## NbNI, two-dimensional structure, two layers, turned 180°, I over N
DFT (LDA) results
density of states within about 0.2 eV of the Fermi energy: 0.553 states/eV per atom

## NbS$_{2}$, two-dimensional structure, two layers, turned 180°, S over Nb
SCAN results
density of states within about 0.2 eV of the Fermi energy: 0.554 states/eV per atom

## orthorhombic SiS$_{2}$
r²SCAN+rVV10 results
remark: doubtful: it includes the strain energy of another functional's geometry
E$_{form}$: -0.81 eV atom⁻¹
measured: formation enthalpy = -250.6 kJ/mol (298 K)

## cubic perovskite SrTaO$_{3}$
MACE-MPA-0 (machine-learned potential) results
volume per atom: 13.4 Å³/atom

## In$_{2}$Te$_{3}$, two-dimensional structure, two layers, parallel, Te over a deeper Te
DFT (LDA) results
work function Φ: 5.42 eV

## ordered Ta$_{0.5}$Nb$_{0.5}$Ga$_{3}$ [Cmmm], 1 + 1 superlattice
DFT-PBE results
avg. distance from Ta to its 12 NNs: 2.843 angstrom

## CsSnCl$_{2}$Br [P4/mmm]
DFT-r2SCAN results
electron effective mass: 0.13 mₑ

## TiCo2Al [P4/mmm]
PW91 results
magnetic moment: 0.22 μ_B/atom
measured: TiCo2Al (L2_1, Fm-3m): saturation moment per atom = 0.177 μB

## Ge$_{2}$SbBiSe$_{5}$, two-dimensional structure, two layers, parallel, Se over Sb
rev-vdW-DF2 results
remark: doubtful
IP: 5.31 eV

## Cr$_{2}$S$_{2}$Se, two-dimensional structure, two layers, turned 180°, S over Cr
LDA (VWN) results
density of states within about 0.2 eV of the Fermi energy: 0.756 states/eV per atom
DOS spin polarization near E$_{F}$: 24.50 %
highest spin magnetic moment among all atomic sites: 1.868 Bohr magnetons

## PbTiO$_{3}$ [Amm2]
GLLB-SC results
directional harmonic mean hole mass ⟨1/m$_{h}$*⟩⁻¹: 0.582 mₑ

## Ti2Cr2CN3 [Cmm2], 2 + 2 superlattice
revTPSS results
remark: doubtful: it includes the strain energy of another functional's geometry
E$_{form}$: -0.99 eV atom⁻¹

## Ge$_{2}$Si$_{2}$TaZr [C2], (1,1) superlattice
DFT-PBE results
volume per atom: 16.4 Å³/atom

## MgLaScO$_{4}$ [P4/nmm], 2 + 2 superlattice
MACE-MPA-0 (machine-learned potential) results
E$_{form}$: -3.14 eV atom⁻¹

## ordered AlAs$_{0.5}$P$_{0.5}$ [R3m]
SevenNet-l3i5 (machine-learned potential) results
volume per atom: 22.0 Å³/atom

## Be$_{2}$YNbSi$_{2}$ [P$\bar{3}$m1]
WC results
density of states within about 0.4 eV of the Fermi energy: 0.242 states/eV per atom

## WTe2, sheet, two layers, turned 180°, Te over a hollow
DFT-r2SCAN results
IP: 4.82 eV

## ZnCdSeTe [P3m1], 2 + 2 superlattice
DFT-PBEsol results
E$_{form}$: -0.46 eV atom⁻¹

## MgCdHg2Te4 [Pm], 1 + 1 superlattice
DFT-PBEsol results
avg. distance from Cd to its 4 NNs: 2.818 angstrom
avg. distance from Mg to its 4 NNs: 2.792 angstrom

## FeNi$_{2}$ [P$\bar{6}$m2]
DFT-r2SCAN results
density of states within about 0.4 eV of the Fermi energy: 0.881 states/eV per atom
DOS spin polarization near E$_{F}$: -68.19 %
highest spin magnetic moment among all atomic sites: 2.788 Bohr magnetons

## Bi2Te2S, sheet, two layers, turned 180°, Te over Te
PBE+D3(BJ) results
electron affinity (EA): 4.43 eV

## WSSe, two-dimensional structure, two layers, turned 180°, S over W
DFT-HSE06 results
remark: doubtful
electron affinity (EA): 3.16 eV

## CdBr$_{2}$, two-dimensional structure, two layers, parallel, Br over a deeper Br
PBE+D3 results
electron affinity (EA): 4.16 eV

## BiSbSe$_{2}$Te, two-dimensional structure
PBE+D3(BJ) results
lattice parameter a: 4.142 angstrom
nearest-neighbor distance averaged over all atoms: 2.899 angstrom
separation of the outermost nuclei along the surface normal: 7.256 angstrom

## HfTaZr$_{2}$Nb$_{2}$N$_{6}$ [P3m1], 1 + 1 superlattice
RPBE results
remark: doubtful: it includes the strain energy of another functional's geometry
E$_{form}$: -1.15 eV atom⁻¹

## MoSe$_{2}$, two-dimensional structure, two layers, turned 180°, Se over a hollow
DFT-r2SCAN results
IP: 5.28 eV

## SnSiO4 [Pmn21]
DFT-r2SCAN results
electron effective mass: 0.32 mₑ

## CsRbSe [P4/mmm], 4 + 4 superlattice
DFT-PBEsol results
volume per atom: 44.8 Å³/atom

## Ba$_{2}$TiRuO$_{6}$ [P4/mmm]
DFT-PBEsol results
magnetic moment: 0.03 μ_B/atom

## Hf$_{2}$C [P4$_{2}$/mnm]
DFT-PBE results
calculated band gap E$_{g}$: 0.00 eV

## GaS, two-dimensional structure, two layers, turned 180°, S over S
MS2 results
electron affinity (EA): 3.84 eV

## InSbSe$_{2}$Te, two-dimensional structure, two layers, turned 180°, Te over Se
PBE+D3(BJ) results
adhesion energy between the two layers: 0.256 J/m^2